First-principles data

low-density a-InGaZnO$_{4}$ (ρ = 5.24 g/cm³), In atom (neighbours O at 2.11, 2.12, 2.12, 2.22 and 2.24 Å; nearest metal Ga at 3.35 Å; 4.34 Å from the defect) at an O vacancy (charge +1; the missing O was bonded to 1 In, 1 Ga and 2 Zn; nearest metals In at 1.9 Å, Zn at 2.3 Å, Zn at 2.4 Å, Ga at 2.7 Å and Zn at 3.6 Å) by r2SCAN (remark: not checked against measurements; a learned potential made the glass; this method's Ga and In couplings were 30 to 70% too small in two measured radicals; the isotropic part lacks core polarization; this form is never the stable one in HSE06) → isotropic ¹¹⁵In hyperfine coupling 78.5 MHz, principal ¹¹⁵In hyperfine value (smallest in size) 78.0 MHz, principal ¹¹⁵In hyperfine value (middle in size) 78.2 MHz, principal ¹¹⁵In hyperfine value (largest in size) 79.3 MHz